BaAgBiS3 (P21/m), neutral Ba-on-Bi antisite, 24-atom cell; DD-r²SCANH; theoretical HOMO-LUMO energy gap ΔEHL 0.000 eV
V3Co (Pm-3n, No. 223), bismuth dopant on a vanadium site (Bi_{V}), 1 out of 24; DFT (LDA) (remark: doubtful: it includes the strain energy of another functional's geometry); substitutional energy 2.09 eV
RbK7H2Cl2Br4 (Cm, No. 8); DFT (PBEsol); mean atomic volume 31.5 A^3/atom
ordered MgSe0.5Te0.5 (R3m, No. 160), bismuth dopant on a selenium site (Bi_{Se}), 1 out of 16; DFT (r2SCAN); total magnetic moment per cell 1 Bohr magnetons; largest local magnetic moment (spin contribution) 0.332 Bohr magnetons
Bi2Sb2Te3Se3, sheet; DFT (PBEsol); E_vac − E_CBM 4.86 eV
Y3SnC (R-3m, No. 166), oxygen dopant on a carbon site (O_{C}), 1 out of 7; hybrid DFT (HSE06); substitutional energy -3.79 eV
calcium peroxide, film with its surfaces parallel to the (001) planes, ≈14 Å thick, Ca → Mg substitution at the outermost Ca sites; HISS; theoretical band gap Eg 4.74 eV
Na2InBiI6 (R3), As substituting for Bi, 1 in 4; hybrid DFT (HSE06); theoretical widest band gap in the vicinity of the Fermi level 1.955 eV; theoretical HOMO-LUMO energy gap ΔEHL 1.955 eV
Ta4RhCo (101) surface (P4/mcc, No. 124), 7.8 Å thick layer; PET-OMat-S (machine-learned potential); surface formation energy 2.44 J m-2
CsCl-type PdIn, tantalum dopant on an indium site (Ta_{In}), 1 out of 16; r²SCAN+SOC; average DOS within approximately ±0.4 eV of the Fermi level 0.404 states/eV per atom
Co (Fm-3m), Hf substituting for Co, 1 in 27; DFT (r2SCAN); lattice constant a 3.550 Å; average nearest-neighbor distance at the 12-coordinate dopant site 2.584 Å; volumetric strain based on volume per atom 3.254 %
Au7Zn2Ga2 (Imm2), (010) surface, 6.2 Å film; DFT (PBEsol); surface formation energy 0.75 J m-2
CuInS2, (010) film, about 8 Å thick (on the ordered crystal's own axes), with O for the outermost S; DFT (PBEsol); average distance from each atom to its closest neighbor 2.122 Å; geometric thickness (center to center of the outermost atoms) 5.793 Å; dNN between a substituted site and the rest of the film 1.906 Å
ZrSnS2Se2 (C2/m, No. 12); rVV10 (remark: without LO-TO splitting); highest-frequency Γ mode without LO–TO splitting 291 cm-1
TiNbPt6 (P4/mmm, No. 123); mBEEF; theoretical band gap Eg 0.00 eV
Sc3N2 (P-3m1, No. 164); DFT (LDA); average DOS within approximately ±0.4 eV of the Fermi level 0.378 states/eV per atom
Li2MgZnN2 (R3m, No. 160); DFT (r2SCAN); lattice constant a 3.476 Å; lattice constant c 16.98 Å
AuSb (Fm-3m, No. 225), neutral antimony-site vacancy (V_{Sb}), supercell size: 32 atoms; DFT (r2SCAN); average DOS within approximately ±0.4 eV of the Fermi level 0.485 states/eV per atom
NbMoS2Se2 (Pm, No. 6); r²SCAN+D3(BJ); lattice constant a 5.741 Å; lattice constant b 3.312 Å; lattice constant c 12.62 Å
W2Rh3Zn (110) surface (P4/mmm, No. 123), 5.9 Å thick layer; hybrid DFT (HSE06) (remark: doubtful: it includes the strain energy of another functional's geometry); surface formation energy 2.88 J m-2
Pd6Au5Al (Immm, No. 71), neutral palladium-site vacancy (V_{Pd}) (next to 1 Al, 7 Au and 5 Pd), 24-atom simulation cell, with respect to the elemental phases; r²SCAN+SOC (remark: doubtful: it includes the strain energy of another functional's geometry); E_f 1.06 eV
magnesium telluride, film with its surfaces parallel to the (010) planes, around 14 Å in thickness; rMGGAC; E_vac − E_CBM 2.93 eV
Sc5AsSe5 (100) surface (C2/m, No. 12), 5.7 Å thick layer; r²SCAN+D3(BJ)-ATM+SOC; work function φ 3.78 eV
PdRuF6 (R-3, No. 148); SevenNet-l3i5 (machine-learned potential); bulk modulus B0 20 GPa